Simulation summary

DFT (PBEsol) gives monoclinic KRbBi$_{2}$F$_{8}$ (P2/m) a mean K-site bond distance (CN = 8) of 2.798 angstrom.